First-principles data

- Lu₅Ir₂(001) surface [C2/c, no. 15], 10.4 Å thick: HSE calculated band gap 0.00 eV
- NaAlSe₂(001) surface [C2/m, no. 12], 16.9 Å thick: HISS ionization potential 7.21 eV
- Mg₃Sc₃Rh₂ [P-62m, no. 189]: HSE density of states within about 0.4 eV of the Fermi level 0.524 states/eV per atom
- CaBi₂O₄(010) surface [Fdd2, no. 43], 14.9 Å thick: HSE calculated smallest direct gap 3.105 eV